[rev-vdW-DF2] elementary step CH2C* → CHC* + H* on O-covered Ir(111) with 7.8 preadsorbed O atoms per nm², 1.03 nm² cell (remark: this method missed its lab check on clean surfaces' barriers): activation barrier from the adsorbed reactant = 1.89 eV, reverse activation barrier from the separately adsorbed products = 0.62 eV, energy of the transition state less that on the clean surface, both relative to the gas = 1.51 eV
[RPBE//rev-vdW-DF2] the reaction AlH2* → AlH* + H* on Al/Co-terminated CoAl(110): activation barrier from the adsorbed reactant = 0.04 eV
[rev-vdW-DF2] the reaction CH3O* → CH3* + O* on Al-terminated RuAl(100) (remark: this method missed its lab check): activation barrier from the adsorbed reactant = 1.75 eV
[RPBE//rev-vdW-DF2] the reaction AlH2(hfac)* → AlH(hfac)* + H* on Rh(111), hfac: hexafluoroacetylacetonate (remark: the barrier may be too low, as DFT didn't follow the whole path): activation barrier from the adsorbed reactant = 0.06 eV, energy of the transition state relative to the gas-phase reactant = -0.72 eV
[r2SCAN+rVV10//rev-vdW-DF2] the reaction N2* → 2 N* on Al/Ir-terminated IrAl(110) (remark: the same calculation in rev-vdW-DF2 missed its lab check; a much lower path may exist): activation barrier from the adsorbed reactant = 3.07 eV, energy of the transition state relative to the gas-phase reactant = 2.36 eV
[optB88-vdW//rev-vdW-DF2] the reaction SiCl3CH3* → SiCl2CH3* + Cl* on Mo(110) (remark: the same calculation in rev-vdW-DF2 missed its lab check; the saddle is mainly another motion than the bond's breaking): activation barrier from the adsorbed reactant = 0.29 eV, energy of the transition state relative to the gas-phase reactant = -0.47 eV
[RPBE//rev-vdW-DF2] breakdown of CH2C(O)CHC(C)O already adsorbed on ruthenium (10-11) into CH2C(CH)O* and CCO*: activation barrier from the adsorbed reactant = 0.83 eV
[RPBE//rev-vdW-DF2] decomposition NH3* → NH2* + H* over Si-terminated PtSi(011), indexed with b < a < c: activation barrier from the adsorbed reactant = 0.88 eV, energy of the transition state relative to the gas-phase reactant = 0.10 eV